compound & symmetry & case & functional & remark & carbon-13 contact hyperfine coupling [MHz] & dipolar ¹³C hyperfine coupling constant T (A∥ = a$_{iso}$ + 2T) [MHz] & Voronoi atomic spin population ρ [electrons] \\
\hline
4H-carborundum & P6$_{3}$mc & defect pair of a F interstitial defect and a substitutional Ti impurity at the Si site, 4H polytype, charge 0, spin 1/2, on the quasi-cubic site of Si, about Cs symmetry, nucleus: C with 4 Si at 1.86 to 1.89 Å, 3.86 Å from the atom with the most spin, mean of 2 alike & PBEsol on HSE06 geometries & this charge is never the stable one & 27.6 & 0.80 & 0.011 \\
carbon & Fd$\bar{3}$m & defect pair of substitutional S and substitutional Be, charge -1, spin 1/2, about Cs symmetry, nucleus: C with 4 C at 1.54 to 1.56 Å, 2.96 Å from the atom with the most spin & PBEsol on HSE06 geometries & - & 28.8 & 1.03 & 0.012 \\